{"formula": "Cl substituting for Si at the coincidence interface of tetragonal MoSi2(110) with two sheets of graphene", "case": "most stable site, one solute atom per 0.71 nm², matched at 4:13 surface cells, rotated by 13.9°, graphene strained by 2.1% and 1.8%", "xc": "r²SCAN+rVV10", "remark": "an idealized interface, with no sites tried inside the graphene", "d_min(Cl-Si) at the Cl solute [angstrom]": 2.18, "d_min(Cl-Mo) at the Cl solute [angstrom]": 2.50, "d_min(Cl-C) at the Cl solute [angstrom]": 2.94, "Q_Bader(Cl solute) [e]": -0.79, "Cl solute Voronoi volume [Å^3]": 18.9}